Simulation summary

Compound	Symmetry	Method	Remark	Bulk elastic modulus [GPa]
Ni₃Ta₄	P6/mmm, hexagonal	SevenNet-l3i5 (machine-learned potential)	-	227
Ga₂Ba₃O₆	I4/mmm, tetragonal	SevenNet-0 (machine-learned potential)	-	98
Al₂NiPtTi₂	P-6m2, hexagonal	SevenNet-l3i5 (machine-learned potential)	-	159
In₂PdLaSi	Imm2, orthorhombic	PBEsol	-	88
WTaGe2Si2	Amm2	PET-OMat-S (machine-learned potential)	-	172
Pt₄V₃Ta	I4/mmm, tetragonal	PBEsol	-	270
Sc2RuIr	P4/mmm	SevenNet-0 (machine-learned potential)	-	154
Ti₂S₂SeTe	P3m1, trigonal	rVV10	-	37
Au₅Se	P-62m, hexagonal	MACE-MPA-0 (machine-learned potential)	-	117
Ga₃In₂N₅	R3m, rhombohedral	PBEsol	-	160
Sc₂GeTe	P6₃/mmc, hexagonal	HSE06	-	74
Zr₄SiC₂P	P-6m2, hexagonal	PBEsol	-	171
BeRbSb	P-6m2, hexagonal	PBEsol	-	33
In₂La₃Si	P-3m1, trigonal	PBEsol	-	58
Zr₂TaCN₂	I4mm, tetragonal	PBEsol	-	281
AlGa₅N₅As	P3m1, trigonal	PBEsol	-	147
CuRb₂Br₃Cl	Amm2, orthorhombic	MACE-MPA-0 (machine-learned potential)	not the ground state	9
ZnMo₂Ti₃	Cmmm, orthorhombic	MACE-MPA-0 (machine-learned potential)	-	128
Ag₄CuCd	C2/m, monoclinic	PET-MAD-S 1.6 (machine-learned potential)	-	87
SnAl₄Co₅	P4/mmm, tetragonal	PBEsol	-	186
AlNiRuTi	P4mm, tetragonal	PBEsol	-	199
HfTa2Ge2Si4	C222	MACE-MPA-0 (machine-learned potential)	-	194
Cu2Ag2In	Cm	PBEsol	-	121
Rh₄MnTa₃	I4/mmm, tetragonal	PET-OMat-S (machine-learned potential)	-	211